Simulation summary

## Zr$_{4}$PdZn [No. 123]
PBEsol results
elastic modulus C$_{33}$: 134.7 GPa
elastic modulus C$_{44}$: 75.41 GPa
Drude ħω_p (rms average over x, y and z): 3.909 eV
in-plane Drude plasma frequency: 4.259 eV
c-axis Drude plasma frequency: 3.090 eV
mean ρ$_{0}$ × λ over crystal directions: 13.86 10⁻¹⁶ Ω m²

## SrZn4Si3 [P4/mmm], on the lattice of CaZn4Si3
r²SCAN results
average nearest-neighbor distance: 2.560 angstrom
mean bond length between the Sr site and its 16 nearest neighbours: 3.251 angstrom

## Na2CN2 [C2/m]
PBEsol results
wavenumber of the lowest-lying optical phonon at the Brillouin zone centre (negative if imaginary): 131.3 cm⁻¹
ε$_{∞}$ (isotropic average): 2.786
directionally averaged long-wavelength refractive index: 1.669

## Hg$_{2}$Cd$_{2}$Se$_{3}$Te [No. 6], under biaxial strain of -0.75% in the (100) plane
r²SCAN results
lattice parameter along the a axis: 7.280 angstrom
unit-cell parameter b: 4.394 angstrom
c: 7.625 angstrom
crystal density: 6.744 g cm⁻³
average nearest-neighbor distance: 2.676 angstrom
shortest Se–neighbor distance in the first coordination shell: 2.632 angstrom

## Sc2SSe2 [Immm]
r²SCAN results
lattice parameter along the a axis: 3.738 angstrom
unit-cell parameter b: 5.403 angstrom
c: 11.53 angstrom
crystal density: 3.994 g cm⁻³
average nearest-neighbor distance: 2.633 angstrom

## MgTiAuCu [No. 216]
EAM (force field) results
remark: without LO-TO splitting
highest optical phonon frequency at Γ: 304 cm⁻¹

## Sc$_{2}$CdSi$_{2}$ [No. 127]
r²SCAN results
DOS near E$_{F}$ (about ±0.2 eV): 0.331 states/eV per atom

## SnSO [No. 18]
SCAN+rVV10 results
DOS near E$_{F}$ (about ±0.4 eV): 0.063 states/eV per atom